Computed values

| crystal | case | method | remark | result |
|---|---|---|---|---|
| V_O with added N near the a-HfO2/a-In3GaZn2O8 interface | within non-crystalline In3GaZn2O8, 0.5 Å from interface no. 2 | r2SCAN meta-GGA | one site in one model; the glass itself may hold the carrier; includes a wider rearrangement of the stack; the same calculation in HSE06 missed its lab check | E_t − E_v (+3/+2), a-In3GaZn2O8 0.29 eV; E_t − E_v (+2/+1), a-In3GaZn2O8 0.37 eV |
| oxygen vacancy near the a-Al2O3/a-In3GaZn2O8 interface | 3-coordinated site (all Al) in amorphous Al2O3, 1.2 Å away from interface 1 | HISS | one site in one model; one charge is only metastable; the same calculation in HSE06 missed its lab check | E_t − E_v (+1/0), a-In3GaZn2O8 3.50 eV |